Calculated properties

At the r2SCAN+U level, FeRhO3 (space group R3c) shows a net magnetization of 0.0 μB per atom.
According to r²SCAN, Na2ZnH4 (space group P21/m) has a net magnetization of 0.0 μB per atom.
According to GGA-PBE, CaAs (space group P-62m) has a net magnetization of 0.0 μB per atom.
According to r²SCAN, Rb2Hg3F9 (space group P-3m1) has a net magnetization of 0.0 μB per atom.
At the PBE0 level, BeCO3 (space group P4122) shows a net magnetization of 0.0 μB per atom.
According to r²SCAN, K3Fe2S4 (space group P21/m) has a net magnetization of 0.0 μB per atom.
At the r²SCAN level, Ba2CoF6 (space group I4/mmm) shows a net magnetization of 0.0 μB per atom.
According to r²SCAN, MgNiB (space group P6222) has a net magnetization of 0.0 μB per atom.
According to GGA-PBEsol, CsMoCl6 (space group R-3m) has a net magnetization of 0.1 μB per atom.
According to r2SCAN+rVV10, Tl2WSe4 (space group Pnma) has a net magnetization of 0.0 μB per atom.
According to r²SCAN, Zn3Ir4Te9 (space group R3) has a net magnetization of 0.0 μB per atom.
At the r2SCAN+U level, triple perovskite Sr3NiTa2O9 shows a net magnetization of 0.0 μB per atom.
At the r²SCAN level, GdCo2RuB2 (space group Cmmm) shows a net magnetization of 0.9 μB per atom.
According to r²SCAN, Hg2SnS4 (space group I-4) has a net magnetization of 0.0 μB per atom.
At the r2SCAN+rVV10 level, FeNbO4 (space group Pnc2) shows a net magnetization of 0.0 μB per atom.
At the GGA-PBE level, RbPF6 (space group R-3m) shows a net magnetization of 0.0 μB per atom.
According to r²SCAN, In2AlN3 (space group P63mc) has a net magnetization of 0.0 μB per atom.
According to r²SCAN, Ti3W2C3N2 (space group I4/mmm) has a net magnetization of 0.0 μB per atom.
At the r²SCAN level, Ba3Ta2O8 (space group R-3m) shows a net magnetization of 0.0 μB per atom.
According to r²SCAN, GdNb2Mo2H5 (space group I4/mmm) has a net magnetization of 0.7 μB per atom.
At the r²SCAN level, CsReO4 (space group I41/a) shows a net magnetization of 0.0 μB per atom.
At the r²SCAN level, SrBi3 (space group Pm-3m) shows a net magnetization of 0.0 μB per atom.
At the r²SCAN level, Tb2Ru2CuSi (space group C2/m) (remark: 4f moments left out; the magnetic order is undecided) shows a net magnetization of 0.1 μB per atom.
At the r2SCAN+rVV10 level, SrSi2O2N2 (space group Cmc21) shows a net magnetization of 0.0 μB per atom.